[r²SCAN] amorphous In-Ga-Zn oxide (In:Ga:Zn = 1:1:4), O atom (of a hydroxyl; neighbours Zn at 1.93 Å (which has 4 O), In at 2.22 Å (7 O); H at 0.965 Å; 0.97 Å from the defect) at interstitial H (charge -1; as a hydroxyl; nearest metals Zn at 2.5 Å, In at 2.6 Å, Zn at 2.9 Å, In at 2.9 Å and Zn at 3.4 Å) (remark: not checked against measurements; a learned potential made the glass; metals trap two of the electrons, and in HSE06 such forms are almost never as stable as charge +1; includes a lasting rearrangement of the glass; without the cell's charged background, about 0.2 eV higher per unit of positive charge; with the core hole its sign may differ): O 1s BE shift (initial state only) vs. mean O BE of the defect-free film = 0.56 eV, change in the atom's initial-state O 1s binding energy on introducing the defect = -0.23 eV
[r²SCAN] In-Zn-O in the amorphous phase (In:Zn at. ratio 1:5), O atom (bonded to 4 Zn; 3.15 Å from the defect) at an O vacancy (charge +2; the missing O was bonded to 4 Zn; nearest metals Zn at 2.1 Å, Zn at 2.4 Å, Zn at 2.5 Å, Zn at 3.1 Å and Zn at 3.2 Å) (remark: not checked against measurements; a learned potential made the glass; includes a lasting rearrangement of the glass; without the cell's charged background, about 0.2 eV higher per unit of positive charge; with the core hole its sign may differ): O 1s BE shift (initial state only) vs. mean O BE of the defect-free film = -0.20 eV, change in the atom's initial-state O 1s binding energy on introducing the defect = -0.15 eV
[r²SCAN] Ga-Zn-O in the amorphous phase (Ga:Zn at. ratio 2:1), O atom (bonded to 2 Ga and 1 Zn; 3.92 Å from the defect) at an O vacancy holding two H (charge 0; as two H on metals; the missing O was bonded to 3 Ga; nearest metals Ga at 1.8 Å, Ga at 2.1 Å, Ga at 2.2 Å, Zn at 3.4 Å and Ga at 3.5 Å) (remark: not checked against measurements; a learned potential made the glass; with the core hole its sign may differ): O 1s BE shift (initial state only) vs. mean O BE of the defect-free film = -0.22 eV, change in the atom's initial-state O 1s binding energy on introducing the defect = 0.04 eV
[r²SCAN] a-InGaZnO (In:Ga:Zn = 3:2:1), O atom (bonded to 1 In, 1 Ga and 1 Zn; 2.95 Å from the defect) at interstitial H (charge -1; as H on metal; nearest metals Zn at 1.6 Å, In at 1.9 Å, In at 2.8 Å, Ga at 3.1 Å and In at 3.4 Å) (remark: not checked against measurements; a learned potential made the glass; usually not the lowest form at this charge; includes a lasting rearrangement of the glass; without the cell's charged background, about 0.2 eV higher per unit of positive charge; with the core hole its sign may differ): O 1s BE shift (initial state only) vs. mean O BE of the defect-free film = 0.08 eV, change in the atom's initial-state O 1s binding energy on introducing the defect = 0.09 eV
[r²SCAN] a-InGaZnO (In:Ga:Zn = 1:4:1), O atom (bonded to 3 Ga; to 1 In and 2 Ga without the defect; 2.40 Å from the defect) at an O vacancy holding two H (charge 0; as two H on metals; the missing O was bonded to 1 In, 1 Ga and 1 Zn; nearest metals Ga at 1.7 Å, Zn at 2.1 Å, In at 2.3 Å, Ga at 3.3 Å and Ga at 3.7 Å) (remark: not checked against measurements; a learned potential made the glass; with the core hole its sign may differ): O 1s BE shift (initial state only) vs. mean O BE of the defect-free film = 0.03 eV, change in the atom's initial-state O 1s binding energy on introducing the defect = 0.18 eV
[r²SCAN] amorphous In-Ga oxide (In:Ga = 1:2), O atom (neighbours Ga at 1.83 Å (which has 4 O), Ga at 1.89 Å (4 O), Ga at 1.99 Å (5 O); 2.67 Å from the defect) at interstitial H (charge -1; as H on metal; nearest metals In at 1.8 Å, Ga at 1.9 Å, Ga at 2.6 Å, In at 2.7 Å and Ga at 3.2 Å) (remark: not checked against measurements; a learned potential made the glass; usually not the lowest form at this charge; without the cell's charged background, about 0.2 eV higher per unit of positive charge; with the core hole its sign may differ): O 1s BE shift (initial state only) vs. mean O BE of the defect-free film = 0.27 eV, change in the atom's initial-state O 1s binding energy on introducing the defect = -0.48 eV
[r²SCAN] a-InGaZnO (In:Ga:Zn = 2:1:3), O atom (bonded to 1 In, 1 Ga and 1 Zn; 3.96 Å from the defect) at interstitial H (charge +1; as a hydroxyl; nearest metals Zn at 2.4 Å, Zn at 2.5 Å, Zn at 2.6 Å, Ga at 2.9 Å and Zn at 3.2 Å) (remark: not checked against measurements; a learned potential made the glass; includes a lasting rearrangement of the glass; without the cell's charged background, about 0.2 eV higher per unit of positive charge; with the core hole its sign may differ): O 1s BE shift (initial state only) vs. mean O BE of the defect-free film = 0.24 eV, change in the atom's initial-state O 1s binding energy on introducing the defect = 0.32 eV
[r²SCAN] a-InGaZnO (In:Ga:Zn = 2:1:2), O atom (bonded to 2 In, 1 Ga and 1 Zn; 3.99 Å from the defect) at interstitial H (charge +1; as a hydroxyl; nearest metals Zn at 2.5 Å, In at 2.6 Å, In at 2.7 Å, Zn at 2.9 Å and In at 3.1 Å) (remark: not checked against measurements; a learned potential made the glass; without the cell's charged background, about 0.2 eV higher per unit of positive charge; with the core hole its sign may differ): O 1s BE shift (initial state only) vs. mean O BE of the defect-free film = 0.28 eV, change in the atom's initial-state O 1s binding energy on introducing the defect = 0.04 eV
[r²SCAN] a-InGaZnO (In:Ga:Zn = 4:1:1), O atom (bonded to 3 In; 2.67 Å from the defect) at an O vacancy holding one H (charge +1; as H on metal; the missing O was bonded to 2 In, 1 Ga and 1 Zn; nearest metals Ga at 1.9 Å, In at 2.3 Å, Zn at 2.5 Å, In at 2.7 Å and In at 3.9 Å) (remark: not checked against measurements; a learned potential made the glass; without the cell's charged background, about 0.2 eV higher per unit of positive charge; with the core hole its sign may differ): O 1s BE shift (initial state only) vs. mean O BE of the defect-free film = -0.06 eV, change in the atom's initial-state O 1s binding energy on introducing the defect = 0.08 eV
[r²SCAN] a-InGaZnO (In:Ga:Zn = 1:3:6), O atom (bonded to 4 Zn; 3.48 Å from the defect) at an O vacancy (charge +2; the missing O was bonded to 1 Ga and 3 Zn; nearest metals Zn at 2.0 Å, Zn at 2.5 Å, Zn at 2.8 Å, Zn at 2.8 Å and Ga at 3.0 Å) (remark: not checked against measurements; a learned potential made the glass; includes a lasting rearrangement of the glass; without the cell's charged background, about 0.2 eV higher per unit of positive charge; with the core hole its sign may differ): O 1s BE shift (initial state only) vs. mean O BE of the defect-free film = 0.19 eV, change in the atom's initial-state O 1s binding energy on introducing the defect = 0.17 eV
[r²SCAN] In-Zn-O in the amorphous phase (In:Zn at. ratio 1:2), O atom (bonded to 2 In and 2 Zn; 2.87 Å from the defect) (the lower in shift of 2 such) at an O vacancy holding one H (charge -1; as H on metal; the missing O was bonded to 2 In and 2 Zn; nearest metals Zn at 1.9 Å, In at 2.1 Å, Zn at 2.4 Å, In at 2.5 Å and Zn at 2.9 Å) (remark: not checked against measurements; a learned potential made the glass; it may ionize in a larger cell; metals trap two of the electrons, and in HSE06 such forms are almost never as stable as charge +1; includes a lasting rearrangement of the glass; without the cell's charged background, about 0.2 eV higher per unit of positive charge; with the core hole its sign may differ): O 1s BE shift (initial state only) vs. mean O BE of the defect-free film = -0.10 eV, change in the atom's initial-state O 1s binding energy on introducing the defect = 0.04 eV
[r²SCAN] Ga-Zn-O in the amorphous phase (Ga:Zn at. ratio 1:2), O atom (bonded to 1 Ga and 2 Zn; 2.86 Å from the defect) at an O vacancy (charge +2; the missing O was bonded to 1 Ga and 3 Zn; nearest metals Zn at 2.1 Å, Zn at 2.3 Å, Zn at 2.5 Å, Ga at 3.1 Å and Zn at 3.3 Å) (remark: not checked against measurements; a learned potential made the glass; includes a lasting rearrangement of the glass; without the cell's charged background, about 0.2 eV higher per unit of positive charge; with the core hole its sign may differ): O 1s BE shift (initial state only) vs. mean O BE of the defect-free film = 0.01 eV, change in the atom's initial-state O 1s binding energy on introducing the defect = 0.27 eV
[r²SCAN] In-Zn-O in the amorphous phase (In:Zn at. ratio 2:1), O atom (bonded to 4 In; 3.04 Å from the defect) at an O vacancy (charge +2; the missing O was bonded to 3 In; nearest metals In at 2.0 Å, In at 2.0 Å, In at 2.2 Å, In at 3.4 Å and In at 3.4 Å) (remark: not checked against measurements; a learned potential made the glass; without the cell's charged background, about 0.2 eV higher per unit of positive charge; with the core hole its sign may differ): O 1s BE shift (initial state only) vs. mean O BE of the defect-free film = -0.06 eV, change in the atom's initial-state O 1s binding energy on introducing the defect = -0.03 eV
[r²SCAN] amorphous Ga-Zn oxide (Ga:Zn = 1:5), O atom (neighbours Ga at 1.86 Å (which has 4 O), Zn at 2.00 Å (4 O), Zn at 2.01 Å (2 O), Zn at 2.31 Å (4 O); 2.87 Å from the defect) at an O vacancy with one H 2.3 Å away (charge -1; as H on metal; the missing O was bonded to 1 Ga and 3 Zn; the metals nearest to the vacant site are Zn at 1.3 Å, Ga at 1.5 Å, Zn at 2.0 Å, Zn at 2.4 Å and Zn at 3.5 Å) (remark: not checked against measurements; a learned potential made the glass; metals trap two of the electrons, and in HSE06 such forms are almost never as stable as charge +1; without the cell's charged background, about 0.2 eV higher per unit of positive charge; with the core hole its sign may differ): O 1s BE shift (initial state only) vs. mean O BE of the defect-free film = 0.28 eV, change in the atom's initial-state O 1s binding energy on introducing the defect = 0.48 eV
[r²SCAN] In-Ga-O in the amorphous phase (In:Ga at. ratio 3:1), O atom (bonded to 3 In; to 4 In without the defect; 3.29 Å from the defect) at interstitial H (charge -1; as H on metal; nearest metals Ga at 1.6 Å, In at 2.4 Å, In at 3.1 Å, In at 3.3 Å and Ga at 3.6 Å) (remark: not checked against measurements; a learned potential made the glass; usually not the lowest form at this charge; includes a lasting rearrangement of the glass; without the cell's charged background, about 0.2 eV higher per unit of positive charge; with the core hole its sign may differ): O 1s BE shift (initial state only) vs. mean O BE of the defect-free film = -0.68 eV, change in the atom's initial-state O 1s binding energy on introducing the defect = -0.26 eV
[r²SCAN] amorphous In-Ga-Zn oxide (In:Ga:Zn = 2:3:1), O atom (bonded to 1 In and 2 Ga; to 2 In and 2 Ga without the defect; 3.76 Å from the defect) at an O vacancy (charge +2; the missing O was bonded to 1 In and 2 Ga; nearest metals In at 2.0 Å, Ga at 2.3 Å, Ga at 2.5 Å, Ga at 3.5 Å and Ga at 3.7 Å) (remark: not checked against measurements; a learned potential made the glass; includes a lasting rearrangement of the glass; without the cell's charged background, about 0.2 eV higher per unit of positive charge; with the core hole its sign may differ): O 1s BE shift (initial state only) vs. mean O BE of the defect-free film = 0.32 eV, change in the atom's initial-state O 1s binding energy on introducing the defect = -0.12 eV
[r²SCAN] a-InGaZnO (In:Ga:Zn = 10:1:1), O atom (bonded to 2 In and 1 Zn; 3.71 Å from the defect) at an O vacancy (charge +2; the missing O was bonded to 4 In; nearest metals In at 2.0 Å, In at 2.2 Å, In at 2.3 Å, In at 2.3 Å and Ga at 3.4 Å) (remark: not checked against measurements; a learned potential made the glass; without the cell's charged background, about 0.2 eV higher per unit of positive charge; with the core hole its sign may differ): O 1s BE shift (initial state only) vs. mean O BE of the defect-free film = -0.30 eV, change in the atom's initial-state O 1s binding energy on introducing the defect = 0.12 eV
[r²SCAN] a-InGaZnO (In:Ga:Zn = 1:2:1), O atom (bonded to 1 In, 1 Ga and 1 Zn; 2.64 Å from the defect) at interstitial H (charge -1; as a hydroxyl; nearest metals In at 2.5 Å, Zn at 2.6 Å, In at 2.7 Å, In at 2.7 Å and Zn at 2.8 Å) (remark: not checked against measurements; a learned potential made the glass; it may ionize in a larger cell; metals trap two of the electrons, and in HSE06 such forms are almost never as stable as charge +1; includes a lasting rearrangement of the glass; without the cell's charged background, about 0.2 eV higher per unit of positive charge; with the core hole its sign may differ): O 1s BE shift (initial state only) vs. mean O BE of the defect-free film = -0.35 eV, change in the atom's initial-state O 1s binding energy on introducing the defect = 0.27 eV
[r²SCAN] amorphous Ga-Zn oxide (Ga:Zn = 5:1), O atom (bonded to 3 Ga; 2.47 Å from the defect) at an O vacancy (charge +2; the missing O was bonded to 3 Ga; nearest metals Ga at 2.3 Å, Ga at 2.3 Å, Ga at 2.9 Å, Ga at 3.0 Å and Zn at 3.3 Å) (remark: not checked against measurements; a learned potential made the glass; includes a lasting rearrangement of the glass; without the cell's charged background, about 0.2 eV higher per unit of positive charge; with the core hole its sign may differ): O 1s BE shift (initial state only) vs. mean O BE of the defect-free film = 1.21 eV, change in the atom's initial-state O 1s binding energy on introducing the defect = 0.62 eV
[r²SCAN] a-InGaZnO (In:Ga:Zn = 1:1:2), O atom (neighbours Zn at 1.95 Å (which has 4 O), In at 2.12 Å (6 O), In at 2.14 Å (5 O), In at 2.29 Å (6 O)), non-defective cell, melt-quench realization 7 (remark: not checked against measurements; a learned potential made the glass): O 1s BE shift (initial state only) vs. mean O BE of the defect-free film = -0.12 eV
[r²SCAN] glassy Ga2O3, O atom (bonded to 3 Ga; 2.08 Å from the defect) at an O vacancy (charge +2; the missing O was bonded to 3 Ga; nearest metals Ga at 2.4 Å, Ga at 2.7 Å, Ga at 2.8 Å, Ga at 3.0 Å and Ga at 3.0 Å) (remark: not checked against measurements; a learned potential made the glass; without the cell's charged background, about 0.2 eV higher per unit of positive charge; with the core hole its sign may differ): O 1s BE shift (initial state only) vs. mean O BE of the defect-free film = 0.60 eV, change in the atom's initial-state O 1s binding energy on introducing the defect = 0.45 eV
[r²SCAN] In-Ga-O in the amorphous phase (In:Ga at. ratio 2:1), O atom (neighbours Ga at 1.82 Å (which has 4 O), In at 2.04 Å (5 O), In at 2.19 Å (6 O)), non-defective cell, melt-quench realization 4 (remark: not checked against measurements; a learned potential made the glass): O 1s BE shift (initial state only) vs. mean O BE of the defect-free film = -0.56 eV
[r²SCAN] In-Ga-O in the amorphous phase (In:Ga at. ratio 1:5), O atom (bonded to 1 In and 2 Ga; 3.02 Å from the defect) at interstitial H (charge -1; as H on metal; nearest metals Ga at 1.5 Å, Ga at 2.7 Å, Ga at 2.8 Å, Ga at 2.9 Å and Ga at 3.1 Å) (remark: not checked against measurements; a learned potential made the glass; usually not the lowest form at this charge; without the cell's charged background, about 0.2 eV higher per unit of positive charge; with the core hole its sign may differ): O 1s BE shift (initial state only) vs. mean O BE of the defect-free film = -0.01 eV, change in the atom's initial-state O 1s binding energy on introducing the defect = 0.00 eV
[r²SCAN] In-Zn-O in the amorphous phase (In:Zn at. ratio 5:1), O atom (bonded to 3 In; to 4 In without the defect; 3.73 Å from the defect) at interstitial H (charge -1; as a hydroxyl; nearest metals In at 2.7 Å, In at 2.7 Å, In at 2.9 Å, In at 3.3 Å and In at 3.3 Å) (remark: not checked against measurements; a learned potential made the glass; metals trap two of the electrons, and in HSE06 such forms are almost never as stable as charge +1; includes a lasting rearrangement of the glass; without the cell's charged background, about 0.2 eV higher per unit of positive charge; with the core hole its sign may differ): O 1s BE shift (initial state only) vs. mean O BE of the defect-free film = 0.07 eV, change in the atom's initial-state O 1s binding energy on introducing the defect = 0.17 eV
[r²SCAN] In-Ga-O in the amorphous phase (In:Ga at. ratio 1:1), O atom (bonded to 2 In and 1 Ga; 3.99 Å from the defect) at interstitial H (charge +1; as a hydroxyl; nearest metals In at 2.5 Å, Ga at 2.5 Å, Ga at 2.7 Å, Ga at 3.1 Å and Ga at 3.1 Å) (remark: not checked against measurements; a learned potential made the glass; includes a lasting rearrangement of the glass; without the cell's charged background, about 0.2 eV higher per unit of positive charge; with the core hole its sign may differ): O 1s BE shift (initial state only) vs. mean O BE of the defect-free film = 0.14 eV, change in the atom's initial-state O 1s binding energy on introducing the defect = -0.12 eV
[r²SCAN] a-InGaZnO (In:Ga:Zn = 2:1:1), O atom (bonded to 3 In and 1 Ga; 2.48 Å from the defect) at interstitial H (charge -1; as H on metal; nearest metals In at 1.8 Å, Ga at 1.9 Å, Ga at 2.7 Å, Ga at 3.2 Å and In at 3.2 Å) (remark: not checked against measurements; a learned potential made the glass; the structure isn't a minimum in HSE06; usually not the lowest form at this charge; includes a lasting rearrangement of the glass; without the cell's charged background, about 0.2 eV higher per unit of positive charge; with the core hole its sign may differ): O 1s BE shift (initial state only) vs. mean O BE of the defect-free film = 0.05 eV, change in the atom's initial-state O 1s binding energy on introducing the defect = -0.23 eV
[r²SCAN] a-InGaZnO (In:Ga:Zn = 1:3:2), O atom (bonded to 1 In, 1 Ga and 1 Zn; 2.79 Å from the defect) at an O vacancy with one H 3.9 Å away (charge -1; as H on metal; the missing O was bonded to 2 Ga and 1 Zn; the metals nearest to the vacant site are Zn at 1.2 Å, Ga at 1.8 Å, Ga at 2.2 Å, Zn at 3.1 Å and Zn at 3.6 Å) (remark: not checked against measurements; a learned potential made the glass; metals trap two of the electrons, and in HSE06 such forms are almost never as stable as charge +1; includes a lasting rearrangement of the glass; without the cell's charged background, about 0.2 eV higher per unit of positive charge; with the core hole its sign may differ): O 1s BE shift (initial state only) vs. mean O BE of the defect-free film = -0.25 eV, change in the atom's initial-state O 1s binding energy on introducing the defect = -0.02 eV
[r²SCAN] amorphous InGaZnO4 (cooled at 270 K/ps), O atom (neighbours Ga at 1.92 Å (which has 4 O), Zn at 2.16 Å (4 O), In at 2.16 Å (6 O), In at 2.23 Å (5 O); 1.53 Å from the defect) at an O vacancy (charge +2; the missing O was bonded to 1 In and 2 Ga; nearest metals Ga at 2.0 Å, In at 2.1 Å, In at 2.8 Å, Ga at 3.0 Å and Ga at 3.1 Å) (remark: not checked against measurements; a learned potential made the glass; without the cell's charged background, about 0.2 eV higher per unit of positive charge; with the core hole its sign may differ): O 1s BE shift (initial state only) vs. mean O BE of the defect-free film = 1.28 eV, change in the atom's initial-state O 1s binding energy on introducing the defect = 0.83 eV
[r²SCAN] a-InGaZnO (In:Ga:Zn = 5:1:3), O atom (bonded to 1 In, 1 Ga and 2 Zn; 3.21 Å from the defect) at an O vacancy (charge 0; the missing O was bonded to 2 In and 2 Zn; nearest metals Zn at 1.6 Å, Zn at 1.7 Å, In at 2.0 Å, In at 2.3 Å and Ga at 3.3 Å) (remark: not checked against measurements; a learned potential made the glass; the structure isn't a minimum in HSE06; with the core hole its sign may differ): O 1s BE shift (initial state only) vs. mean O BE of the defect-free film = 0.73 eV, change in the atom's initial-state O 1s binding energy on introducing the defect = 0.11 eV